First-principles data

When polar orthorhombic (Pca21) ZrO2 with Y on 6.25% of the cation sites, Ga on 6.25% of the cation sites and compensating vacancies on 3.12% of the O sites (stress-free, one quasi-random Zr28Y2Ga2O62 cell) is calculated with HSE06 (remark: not checked against measurements; the polar phase is strongly distorted), the unit-cell edge length a is 5.255 angstrom, the b is 5.077 angstrom and the lattice parameter c is 5.093 angstrom.